Computed values

Ta2WCu, (110) film, about 9 Å thick
functional: rev-vdW-DF2
work function: 5.00 eV

orthorhombic F2IKO2 (Pca2_1, #29), iridium atom occupying an iodine lattice site, 1 in 4
functional: r2SCAN
lattice constant a: 7.797 Å
mean distance from the doped site to its 4 nearest neighbours: 1.901 Å

(010) NiHf2P surface (P21/m), 3.6 Å slab
functional: PBEsol
work function: 3.75 eV

Cu4Ni2Sc (I4/mmm)
functional: PBEsol
volume: 12.4 Å³ per atom

In6Ag3Ni (P3m1), neutral V_In (next to 2 Ag, 6 In and 3 Ni), 30-atom simulation cell
functional: WC
density of states within about 0.4 eV of the Fermi level: 0.328 states/eV per atom

Cu2C3S3 (P-1), Ru substituting for Cu (site 2 of 3), 12.5% Ru
functional: HSEsol
density of states within about 0.4 eV of the Fermi level: 0.180 states/eV per atom

Zn2Cd2Mg3O7 (Cm), neutral V_Zn (site 1 of 2), 42-atom simulation cell
functional: BEEF-vdW
net spin moment of the cell: 1.999 μB
largest spin moment on one atom: 0.355 μB

Fe13Ge3 (Pm-3m), Mo substituting for Ge, 1 in 6
functional: r2SCAN
remark: doubtful
substitution energy: 0.62 eV

MnAl (Pm-3m), Be substituting for Mn, 6.25% Be
functional: PBEsol
lattice constant a: 2.911 Å
mean distance from the doped site to its 8 nearest neighbours: 2.495 Å
change in volume per atom: -0.290 %

Co5RuTa2 (Cmmm)
functional: HISS
density of states within about 0.4 eV of the Fermi level: 0.242 states/eV per atom

NiPtFeMo (I-4m2)
functional: PBEsol
remark: without LO-TO splitting
top optical phonon: 255 cm⁻¹

Mn4AlGe (Pmc21), neutral Ge-on-Mn antisite (next to 3 Al, 2 Ge and 7 Mn), 24-atom cell, from the pure elements
functional: optB86b-vdW
remark: doubtful: it includes the strain energy of another functional's geometry
defect formation energy: -0.29 eV